{"formula": "hexagonal EuCuAs", "sg": "P63/mmc", "case": "(10-11)-oriented surface, terminated by half a layer of Eu over Cu", "xc": "r²SCAN", "E_surf [J m⁻²]": 1.02}
{"formula": "rhombohedral ordered Sn0.5Ge0.5Te", "sg": "R-3m", "case": "(10-11)-oriented surface, terminated by half a layer of Sn over Te, from the bulk band edges", "xc": "r2SCAN+rVV10", "E_vac − E_CBM [eV]": 4.00}